Computed values

PBEsol+DMFT predicts that Ca₂CoN₂Pt (space group Pmmm, #47) has a largest screened d-shell local moment in the paramagnetic phase of 1.768 μB and a largest instantaneous d-shell moment m_inst of 2.063 μB.
SCAN+rVV10 gives AlNbO₄ (space group I-4m2, #119) a formation energy of -3.13 eV atom⁻¹.
MACE-MPA-0 (machine-learned potential) gives Pd₂Rb₄S₃Se (space group Cm, #8) a polycrystalline shear modulus in the Voigt-Reuss-Hill approximation of 12.94 GPa, a VRH Young's modulus of 33.79 GPa, an ω_max(Γ) of the simulation cell of 308.3 cm-1, a Rb₂PdS₂–Rb₂PdSe₂ mixing energy (Immm endmembers as reference) of 2.730 meV/atom, a Poisson's ratio νH in the Hill approximation of 0.306 and a longitudinal sound velocity vl (polycrystalline) of 3.275 km/s.
r2SCAN gives HfS (space group P6₃/mmc, #194) (fixed TiS cell) an e-ph resistivity at 300 K (I ∥ ab) of 27.36 uOhm cm, a phonon resistivity ρph parallel to c at T = 300 K of 25.33 uOhm cm, an electron-phonon interaction constant lambda of 0.594 and an average distance an electron travels between collisions at 300 K of 6.372 nm.
SCAN+rVV10 gives InMg₅Zn (space group P4/mmm, #123) a computed energy band gap of 0.00 eV.
r2SCAN gives AgLuSe₃Sr (space group Cmcm, #63) a me* of 0.61 m0.
GAM predicts that AsAuBa₂ (space group Fm-3m, #225) (remark: without LO-TO splitting) has a highest-frequency Γ mode without LO–TO splitting of 89 cm-1.
PBEsol gives W5Nb3 (space group P-4m2) (on the lattice of W5Mo3) a ρ(300 K) of 39.7 uOhm cm.
MACE-MPA-0 (machine-learned potential) predicts that Nb2MoRu4Cu (space group P4/mmm) (remark: doubtful: it relaxed to a cell whose proportions differ from the given one's by over 8%) has a polycrystalline shear modulus in the Voigt-Reuss-Hill approximation of 88.77 GPa, a VRH Young's modulus of 240.0 GPa, an elastic stiffness constant C11 of 384.4 GPa, an elastic stiffness constant C12 of 177.9 GPa, an elastic stiffness constant C13 of 243.1 GPa and an elastic stiffness constant C33 of 334.4 GPa.
HSE06+D3(BJ) predicts that beta-O₅V₂ (space group P2₁/m, #11) (under uniaxial strain of -1.2% in the [100] direction) has a computed energy band gap of 3.02 eV. As measured, O5V2 (Pmmn) has a band gap of 2.17 eV (n-type, bulk oxide).
SevenNet-l3i5 (machine-learned potential) predicts that AuRhS₂ (space group R-3m, #166) (remark: without LO-TO splitting) has a highest-frequency Γ mode without LO–TO splitting of 442 cm-1.
AFQMC gives AlPSi (space group P3m1, #156) a cohesive energy of 4.412 eV atom⁻¹.